First-principles data

According to HSE06 hybrid DFT, B on N's site next to O on N's site in h-BN (P63/mmc) (at the measured lattice, charge 0, spin 1/2, about C1 symmetry, nucleus: N with 3 B at 1.44 to 1.45 Å, 3.25 Å from the atom with the most spin) has an integrated p spin density inside the atomic PAW sphere of 0.009 electrons. At the HSE06 hybrid DFT level, the Ti$_{\mathrm{Al}}$–Ca$_{\mathrm{Al}}$ center in wurtzite AlN (P6$_3$mc) (charge +1, spin 1/2, about C1 symmetry, nucleus: N with 3 Al at 1.90 to 1.94 Å and 1 Ca at 2.21 Å, with the most spin) shows an integrated p spin density inside the atomic PAW sphere of 0.494 electrons. At the HSE06 hybrid DFT level, Sc on Hf's site next to a vacancy of O in monoclinic HfO2 (P21/c) (charge 0, spin 1/2, on the O site with 3 Hf at a mean 2.08 Å, about C1 symmetry, nucleus: O with 3 Hf at 2.04 to 2.16 Å, 3.73 Å from the atom with the most spin) shows an integrated p spin density inside the atomic PAW sphere of 0.005 electrons. According to HSE06 hybrid DFT, the Te$_{\mathrm{P}}$–O$_{\mathrm{P}}$ center in zincblende GaP (F$\bar{4}$3m) (charge +1, spin 1/2, about C1 symmetry, nucleus: O with 3 Ga at 1.95 to 2.02 Å, part of the defect, 2.93 Å from the atom with the most spin) (remark: this charge is never the stable one) has an integrated p spin density inside the atomic PAW sphere of 0.026 electrons. According to HSE06 hybrid DFT, Cr$_{\mathrm{Zr}}$ in monoclinic O$_2$Zr (P2$_1$/c) (charge -2, spin 2, about C1 symmetry, nucleus: O with 2 Zr at 1.96 to 1.97 Å, 2.66 Å from the atom with the most spin) has an integrated p spin density inside the atomic PAW sphere of 0.009 electrons. At the HSE06 hybrid DFT level, B on Si's site next to F on O's site in HfSiO4 (I41/amd) (charge -1, spin 1/2, about Cs symmetry, nucleus: O with 1 Si at 1.65 Å and 2 Hf at 2.10 to 2.11 Å, 2.66 Å from the atom with the most spin) (remark: this charge is never the stable one) shows an integrated p spin density inside the atomic PAW sphere of 0.030 electrons. According to HSE06 hybrid DFT, the Na$_{\mathrm{Mg}}$–Na$_{\mathrm{Mg}}$ center in MgO (Fm$\bar{3}$m) (charge -1, spin 1/2, about C2v symmetry, nucleus: O with 4 Mg at 2.00 to 2.07 Å and 2 Na at 2.21 Å, 3.37 Å from the atom with the most spin) (remark: HSE06, which gave the structure, may spread the hole too far) has an integrated p spin density inside the atomic PAW sphere of 0.025 electrons. According to HSE06 hybrid DFT, the Zr$_{\mathrm{Si}}$–Ge$_{\mathrm{Si}}$ center in quartz (O$_2$Si) (P3$_2$21) (charge -1, spin 1/2, about C1 symmetry, nucleus: O with 1 Ge at 1.80 Å and 1 Zr at 1.92 Å, 1.8 Å from the atom with the most spin) (remark: a lower, rearranged state exists) has an integrated p spin density inside the atomic PAW sphere of 0.017 electrons. According to HSE06 hybrid DFT, the La$_{\mathrm{Al}}$–C$_{\mathrm{Al}}$ center in sapphire (Al$_2$O$_3$) (charge 0, spin 1/2, about C1 symmetry, nucleus: O with 3 Al at 1.79 to 1.84 Å, 2.45 Å from the atom with the most spin) has an integrated p spin density inside the atomic PAW sphere of 0.024 electrons. According to HSE06 hybrid DFT, the H$_{\mathrm{i}}$–Ca$_{\mathrm{Y}}$ center in bixbyite O$_3$Y$_2$ (charge -1, spin 1/2, on the Y site with 6 O at a mean 2.28 Å, about C1 symmetry, nucleus: O with 4 Y at 2.26 to 2.31 Å and 1 H at 2.50 Å, 2.5 Å from the atom with the most spin) (remark: this charge is never the stable one) has an integrated p spin density inside the atomic PAW sphere of 0.044 electrons. According to HSE06 hybrid DFT, Au$_{\mathrm{Ge}}$ in rutile GeO$_2$ (charge 0, spin 1/2, about C2h symmetry, nucleus: O with 2 Ge at 1.87 to 1.92 Å and 1 Au at 1.96 Å, 1.96 Å from the atom with the most spin, mean of 2 alike) has an integrated p spin density inside the atomic PAW sphere of 0.010 electrons. According to HSE06 hybrid DFT, the Si$_{\mathrm{Hf}}$–Mg$_{\mathrm{Hf}}$ center in HfO$_4$Zr (Pc) (polar orthorhombic phase, Hf and Zr in alternate (001) planes, charge -1, spin 1/2, about C1 symmetry, nucleus: O with 1 Si at 1.60 Å and 1 Zr at 2.20 Å, 2.72 Å from the atom with the most spin) (remark: this charge is never the stable one) has an integrated p spin density inside the atomic PAW sphere of 0.034 electrons. According to HSE06 hybrid DFT, the La$_{\mathrm{Zr}}$–La$_{\mathrm{Zr}}$ center in zircon (O$_4$SiZr) (charge +2, spin 2, about C2 symmetry, nucleus: O with 1 Si at 1.65 Å and 1 Zr at 2.12 Å, with the most spin, mean of 2 alike) (remark: the defect's images may have set the spin's place) has an integrated p spin density inside the atomic PAW sphere of 0.505 electrons. According to HSE06 hybrid DFT, Se$_{\mathrm{O}}$ in beta-Ga$_2$O$_3$ (charge +1, spin 1/2, on the O site with 3 Ga at a mean 1.91 Å, about C1 symmetry, nucleus: O with 4 Ga at 1.88 to 2.14 Å, 2.98 Å from the atom with the most spin) (remark: this charge is never the stable one) has an integrated p spin density inside the atomic PAW sphere of 0.024 electrons. At the HSE06 hybrid DFT level, Pd$_{\mathrm{Ti}}$ in tetragonal O$_3$SrTi (charge -2, spin 1, about Ci symmetry, nucleus: O with 1 Ti at 1.80 Å, 1 Pd at 2.12 Å and 4 Sr at 2.64 to 2.89 Å, 2.12 Å from the atom with the most spin, mean of 6 alike) (remark: some of the distortion may be the host's own) shows an integrated p spin density inside the atomic PAW sphere of 0.063 electrons. According to HSE06 hybrid DFT, Co$_{\mathrm{Ti}}$ in rutile O$_2$Ti (P4$_2$/mnm) (charge +1, spin 1, about C1 symmetry, nucleus: O with 1 Co at 1.81 Å and 2 Ti at 2.21 to 2.23 Å, with the most spin, mean of 2 alike) (remark: this charge is never the stable one) has an integrated p spin density inside the atomic PAW sphere of 0.652 electrons. At the HSE06 hybrid DFT level, the V$_{\mathrm{O}}$–Al$_{\mathrm{La}}$ center in hexagonal La$_2$O$_3$ (P$\bar{3}$m1) (charge +1, spin 1/2, on the O site with 6 La at a mean 2.73 Å, about Cs symmetry, nucleus: O with 1 Al at 1.80 Å and 3 La at 2.52 to 2.68 Å, 5.4 Å from the atom with the most spin, mean of 2 alike) shows an integrated p spin density inside the atomic PAW sphere of 0.006 electrons. At the HSE06 hybrid DFT level, Ga on In's site next to Zn on In's site in bixbyite In2O3 (Ia-3) (charge 0, spin 1/2, on the In site with 6 O at a mean 2.18 Å and the In site with 6 O at a mean 2.19 Å, about C1 symmetry, nucleus: O with 1 Ga at 2.12 Å and 2 In at 2.21 to 2.31 Å, with the most spin) (remark: a lower, rearranged state exists) shows an integrated p spin density inside the atomic PAW sphere of 0.681 electrons. At the HSE06 hybrid DFT level, the Li$_{\mathrm{i}}$–Cd$_{\mathrm{Ga}}$ center in hexagonal GaN (charge +1, spin 1/2, about Cs symmetry, nucleus: N with 4 Ga at 1.94 to 1.95 Å, 2.98 Å from the atom with the most spin, mean of 2 alike) shows an integrated p spin density inside the atomic PAW sphere of 0.049 electrons.